1. YGaAlN3 (Cc, monoclinic): r²SCAN (remark: without LO-TO splitting) highest-frequency Γ mode without LO–TO splitting 732 1/cm
2. CaTiSiF2 (P3m1): r²SCAN (remark: without LO-TO splitting) highest-frequency Γ mode without LO–TO splitting 371 1/cm
3. CuWMoO7 (P-1): r²SCAN (remark: without LO-TO splitting) highest-frequency Γ mode without LO–TO splitting 1021 1/cm
4. BaLaScZrO6 (P21, monoclinic): r²SCAN (remark: without LO-TO splitting) highest-frequency Γ mode without LO–TO splitting 738 1/cm
5. K3Li4Lu7SnO16 (R3m, rhombohedral): HSE06 (remark: without LO-TO splitting) highest-frequency Γ mode without LO–TO splitting 686 1/cm
6. Li2Sr2Ca2Ge2Te4Se3 (Cm, monoclinic): r2SCAN+rVV10 (remark: without LO-TO splitting) highest-frequency Γ mode without LO–TO splitting 346 1/cm
7. BiTa7O19 (P-6c2): r2SCANh (remark: without LO-TO splitting) highest-frequency Γ mode without LO–TO splitting 1009 1/cm
8. TiV2O7 (Pa-3): r2SCAN+U (remark: without LO-TO splitting) highest-frequency Γ mode without LO–TO splitting 1051 1/cm